Simulation summary

When FrLiZnPo2 (space group I-4m2) is calculated with SG4, the hole mass (harmonic mean over directions) is 0.186 m_e.
When In3GaSe3S (space group Pm) is calculated with r2SCAN+D3(BJ), the hole mass (harmonic mean over directions) is 0.285 m_e.
When BSiGeP (space group P-4) is calculated with r2SCAN, the hole mass (harmonic mean over directions) is 0.249 m_e.
We ran PBEsol on Zn3HgS3Te (space group Amm2) (remark: doubtful: the gap is so narrow that the bands may be inverted) and found that its hole mass (harmonic mean over directions) is 0.183 m_e.
We ran rVV10 on a sheet of HfSSe (space group C2/m) (1-layer) and found that its hole mass (harmonic mean over directions) is 0.191 m_e.
When Cd2BiSbO6 (space group R3) is calculated with LDA, the hole mass (harmonic mean over directions) is 2.093 m_e, the shear modulus (Hill average) is 39.25 GPa, the Young's modulus (Hill average) is 106.5 GPa, the elastic constant C11 is 227.9 GPa, the elastic constant C12 is 137.8 GPa and the elastic constant C13 is 82.71 GPa.
We ran optPBE-vdW on CoAsP (space group P21/c) (remark: doubtful) and found that its hole mass (harmonic mean over directions) is 0.476 m_e.
When Bi3Sb3S2Te7 (space group P1) is calculated with mTASK (remark: doubtful), the hole mass (harmonic mean over directions) is 0.231 m_e.
We ran LDA on NaCuZnSnS4 (space group I-4) and found that its hole mass (harmonic mean over directions) is 0.365 m_e, its energy of mixing from Na2ZnSnS4 and Cu2ZnSnS4 in the I-42m structure is 29.00 meV/atom, its shear modulus (Hill average) is 17.60 GPa, its Young's modulus (Hill average) is 48.50 GPa, its Poisson's ratio (Hill average) is 0.378 and its longitudinal speed of sound in a polycrystal is 4.786 km/s.
We ran AK13 on Mg5BeNiO8 (space group Immm) (remark: doubtful) and found that its hole mass (harmonic mean over directions) is 3.496 m_e.
We ran r2SCAN+SOC on Ba2ThAg2Se5 (space group C2/m) and found that its hole mass (harmonic mean over directions) is 0.582 m_e.
When Bi3SbO2S4 (space group Cm) is calculated with r2SCAN, the hole mass (harmonic mean over directions) is 0.626 m_e, the median energy of the optical transitions is 4.030 eV and the energy of mixing from Bi2OS2 and Sb2OS2 in the Cmc21 structure is -9.62 meV/atom.
We ran BEEF-vdW on MgCu2GeSe4 (space group I-42m) (remark: doubtful: the gap is so narrow that the bands may be inverted) and found that its hole mass (harmonic mean over directions) is 0.179 m_e.
When Ba2HgO2Br2 (space group C2/m) is calculated with PBEsol (remark: doubtful), the hole mass (harmonic mean over directions) is 2.728 m_e.
When CsRbNa2Cu2P2 (space group Pm) is calculated with PBEsol (remark: doubtful), the hole mass (harmonic mean over directions) is 1.917 m_e.
We ran r2SCAN+D3(BJ) on ScOBr (space group Pmmn) (remark: doubtful) and found that its hole mass (harmonic mean over directions) is 1.593 m_e.
When AlInSi2S6 (space group P312) is calculated with HLE17, the hole mass (harmonic mean over directions) is 2.746 m_e.
When a sheet of AlOCl (space group Pca21) (2-layer-thick film) is calculated with LDA, the hole mass (harmonic mean over directions) is 1.347 m_e.
When Mg2HgSe2Te (space group Cmc21) is calculated with PBEsol, the hole mass (harmonic mean over directions) is 0.335 m_e, the shear modulus (Hill average) is 13.38 GPa, the Young's modulus (Hill average) is 36.47 GPa, the Poisson's ratio (Hill average) is 0.363, the longitudinal speed of sound in a polycrystal is 3.495 km/s and the transverse speed of sound in a polycrystal is 1.619 km/s.
We ran r2SCAN on CdZn2HgSTe3 (space group Amm2) and found that its hole mass (harmonic mean over directions) is 0.172 m_e and its energy of mixing from CdHg3STe3 and CdZn3STe3 in the Amm2 structure is 12.22 meV/atom.
When RbLiBr2 (space group P4/nmm) is calculated with PBEsol (remark: doubtful), the hole mass (harmonic mean over directions) is 0.788 m_e.
When BeZnMg6S8 (space group Amm2) is calculated with LDA (remark: doubtful), the hole mass (harmonic mean over directions) is 0.575 m_e.
We ran LDA on Ca2NbN3 (space group C2/c) and found that its hole mass (harmonic mean over directions) is 0.542 m_e.
We ran LDA on Sc2Se3 (space group P-3m1) and found that its hole mass (harmonic mean over directions) is 0.657 m_e.
We ran TM on CaHOAt (space group C2/m) and found that its hole mass (harmonic mean over directions) is 0.737 m_e.
We ran LDA on a sheet of WMoSeTe3 (space group Pmn21) (2 layers) (remark: doubtful) and found that its hole mass (harmonic mean over directions) is 0.585 m_e.
We ran r2SCAN+D3(BJ) on a sheet of As2S2Se (space group P21/c) (2-layer-thick film) and found that its hole mass (harmonic mean over directions) is 2.328 m_e.
When HfZrN2O (space group I4mm) is calculated with r2SCAN (remark: doubtful), the hole mass (harmonic mean over directions) is 0.600 m_e.
We ran vdW-DF-cx on Hg2Zn2S3Se (space group Cm) and found that its hole mass (harmonic mean over directions) is 0.183 m_e.
We ran LDA on Na2CdSTe (space group P3m1) and found that its hole mass (harmonic mean over directions) is 0.283 m_e.
When SrBe2PAs (space group I4mm) is calculated with GLLB-SC, the hole mass (harmonic mean over directions) is 0.291 m_e.
When Rb4KI5 (space group I4/mmm) is calculated with PBEsol, the hole mass (harmonic mean over directions) is 1.096 m_e, the shear modulus (Hill average) is 5.41 GPa, the Young's modulus (Hill average) is 13.98 GPa, the elastic constant C11 is 18.19 GPa and the elastic constant C12 is 12.46 GPa.